Calculated properties

EAM (force field) predicts that WMo6 (R-3) (-2% biaxial strain in the (0001) plane) has a volume per atom of 15.4 A^3/atom.
PBEsol predicts that MnVP2Br2 (Pm) has a density of 5.141 g cm⁻³, a nearest-neighbor distance averaged over all atoms of 2.321 Å, a lattice constant a of 5.538 Å, a unit-cell parameter b of 3.229 Å, a c-axis length of 5.918 Å and a lattice angle β of the conventional cell of 90.12 °.
PBEsol gives ordered Sc0.8In0.2N (R-3m) (ε_biax = +3% in the (0001) plane, all other strains zero) (remark: doubtful) an elastic strain energy of 30.74 meV/atom.
MACE-MPA-0 (machine-learned potential) predicts that TiOsP (P-62m) has a volume per atom of 13.9 A^3/atom.
PBEsol predicts that VSi2C3 (P3m1) (remark: doubtful: it includes the strain energy of another functional's geometry) has a formation energy per atom of -0.08 eV per atom.
PET-OMat-S (machine-learned potential) predicts that Si2CGe (I-42d) (+1.5% biaxial strain in the (100) plane, other dimensions held) (remark: without LO-TO splitting) has a highest Γ-point phonon frequency of 654 cm^-1.
PBE gives CuPt-ordered InAlP2 (R3m) a formation energy per atom of -0.41 eV per atom.
WC gives YPtGa (P-62m) a volume per atom of 19.2 A^3/atom.